Calculated properties

[GGA-PBEsol] Ru4RhCo3 in Pmm2, +2% biaxial strain in the (001) plane: density of states within about 0.2 eV of the Fermi level = 1.206 states/eV per atom, spin polarisation near the Fermi level = -0.55 %, largest spin moment on one atom = 1.154 μB, mean in-plane stress, positive in tension = 10.35 GPa
[GGA-PBEsol] calcite-type vanadium borate in R-3c, rhombohedral: density of states within about 0.2 eV of the Fermi level = 0.420 states/eV per atom, spin polarisation near the Fermi level = 100 %
[r²SCAN] calcium bismuth niobium oxide (Ca2BiNbO6) in P4/mmm, tetragonal (remark: doubtful): density of states within about 0.2 eV of the Fermi level = 0.138 states/eV per atom
[GGA-PBEsol] indium copper oxide (InCu3O2) in R-3m, rhombohedral: density of states within about 0.2 eV of the Fermi level = 0.083 states/eV per atom
[r²SCAN] vanadium platinum silicide (VPtSi) in F-43m, cubic, keeping the TaPtSi lattice: density of states within about 0.2 eV of the Fermi level = 0.687 states/eV per atom, mean Fermi velocity = 1.757 10⁵ m/s, spin polarisation near the Fermi level = 99.98 %, largest spin moment on one atom = 1.160 μB
[GGA-PBEsol] Fe2Co3Pt in Cmmm, -1% uniaxial strain along [001]: density of states within about 0.2 eV of the Fermi level = 0.841 states/eV per atom, spin polarisation near the Fermi level = -65.40 %, largest spin moment on one atom = 2.761 μB, energy relative to the unstrained cell = 0.731 meV/atom, uniaxial stress, positive in tension = -1.662 GPa
[GGA-PBEsol] NbMo in Imma: density of states within about 0.2 eV of the Fermi level = 0.616 states/eV per atom, mean Fermi velocity = 6.683 10⁵ m/s
[GGA-PBEsol] MgCdCu2O4 in Pm, +2.4% shear strain between [010] and [100]: density of states within about 0.2 eV of the Fermi level = 0.660 states/eV per atom, spin polarisation near the Fermi level = -3.27 %, largest spin moment on one atom = 0.434 μB, shear stress = 0.538 GPa
[AM05] niobium selenide (Nb2Se5) in I4/mmm, tetragonal: density of states within about 0.2 eV of the Fermi level = 0.525 states/eV per atom
[GGA-PBE] titanium bismuth iron oxide (TiBiFe2O6) in R3, rhombohedral: density of states within about 0.2 eV of the Fermi level = 0.746 states/eV per atom, spin polarisation near the Fermi level = 23.21 %, largest spin moment on one atom = 3.624 μB
[GGA-PBEsol] SiPbN2F2 in Cmmm, orthorhombic (remark: doubtful): density of states within about 0.2 eV of the Fermi level = 0.167 states/eV per atom
[GGA-PBEsol] gold chromium sulfide (AuCrS2) in R-3m, rhombohedral (remark: not the ground state; doubtful): density of states within about 0.2 eV of the Fermi level = 0.209 states/eV per atom, spin polarisation near the Fermi level = 93.31 %
[RPBE] intermetallic In2Pb in Fm-3m, cubic, keeping the Mg2Pb lattice (remark: doubtful): density of states within about 0.2 eV of the Fermi level = 0.217 states/eV per atom
[LDA] HfTi3Si4 in Pm: density of states within about 0.2 eV of the Fermi level = 0.284 states/eV per atom
[r²SCAN] HfZrCN in P3m1, trigonal: density of states within about 0.2 eV of the Fermi level = 0.286 states/eV per atom, mean Fermi velocity = 5.551 10⁵ m/s
[WC] lead gallium vanadium oxide (Pb2GaVO6) in P4/mmm, tetragonal (remark: doubtful): density of states within about 0.2 eV of the Fermi level = 0.049 states/eV per atom